{"compound": "single Mo atom on freestanding monolayer 1H-TaS2 with an O_S substitutional defect in the upper face", "system": "at the highest point of the minimum-energy path through the sheet", "method": "rev-vdW-DF2", "shortest Mo-Ta distance [Å]": 2.60, "deformation energy of the sheet [eV]": 6.02}